Calculated properties

When NiN2O2F4 [C2/m] (start: HSE06) is calculated with spin-polarised G₀W₀@HSE06 (with r2SCAN+U's spin-orbit coupling added), the E_g (HSE06+G0W0+SOC) is 3.71 eV, the conduction band edge spin splitting (HSE06+G0W0 with SOC) is 0.00 eV and the E(lowest empty d) − E_CBM (G₀W₀/HSE06 + SOC) is 4.11 eV.